InAgCl₃Br in P1 by DFT-LDA => incompressibility 15 GPa